CsCuSe₄ (P2₁2₁2₁) was studied in hybrid DFT (HSE06), where its calculated direct gap Eg^dir equals 1.97 eV.
Within hybrid DFT (HSE06), RbTaWN₄ (Pc) is found to have a calculated direct gap Eg^dir of 2.55 eV and a calculated band gap in the presence of spin-orbit coupling of 2.42 eV.